DFT results

Q: What does r2SCAN give for La₃FeC₃ (0 0 1) (Cmcm) (5.4 Å thick) (remark: doubtful)?
A: The surface energy γ is 0.86 J/m².

Task: estimate the r²SCAN+SOC result for SrIn₂I₄ (1 0 0) (C2/m) (12.2 Å thick).
Answer: surface energy γ 0.05 J/m²

Q: What does HSE06 give for InAl₈ (0 0 1) (I4/mmm) (8.0 Å thick) (remark: doubtful: it includes the strain energy of another functional's geometry)?
A: The surface energy γ is 0.85 J/m².

Q: What does rev-vdW-DF2 give for the (110) surface of NbW3Mo2 (Imma) (8.1 Å film) (remark: doubtful: it includes the strain energy of another functional's geometry)?
A: The surface energy γ is 3.69 J/m².